Simulation summary

compound; symmetry; case; functional; remark; result
beta-Si₃N₄; P6₃/m; rhodium substitutional on silicon, chemical potentials referenced to the elemental phases; HSE06; "a hybrid suits this metal reservoir poorly; not checked against measurements"; "ΔHf (EF = E_VBM + Eg/2) 6.59 eV; defect charge state q (EF at midgap) -1 e; E_f(q = +1, EF = E_VBM) 6.22 eV; E_f(q = 0, EF = E_VBM) 7.34 eV; E_f(q = -1, EF = E_VBM) 9.48 eV; E_f(q = -2, EF = E_VBM) 12.79 eV"
rhombohedral YOF; R-3m; S on O's site, with the pure elements as reservoirs; HSE06; not checked against measurements; "ΔHf (EF = E_VBM + Eg/2) 4.49 eV; defect charge state q (EF at midgap) 0.00 e; E_f(q = +2, EF = E_VBM) 0.46 eV; E_f(q = 0, EF = E_VBM) 4.49 eV; E_f(q = -1, EF = E_VBM) 10.54 eV; E_f(q = -2, EF = E_VBM) 16.73 eV"
cristobalite-like GeSe₂; I-42d; tungsten substitutional on germanium, optimal growth conditions for doping, W at -1.83 eV and Ge at -0.9 eV on a chemical-potential scale where the pure elements are 0; r2SCAN+rVV10 with HSE06 band edges; not checked against measurements; ΔHf (EF = E_VBM + Eg/2) 2.23 eV
zinc-blende GeSi; -; palladium substitutional on germanium, chemical potentials referenced to the elemental phases; HSE06; "a hybrid suits this metal reservoir poorly; not checked against measurements"; "ΔHf (EF = E_VBM + Eg/2) 0.99 eV; defect charge state q (EF at midgap) 0.00 e; E_f(q = 0, EF = E_VBM) 0.99 eV; E_f(q = -1, EF = E_VBM) 1.65 eV; E_f(q = -2, EF = E_VBM) 2.65 eV"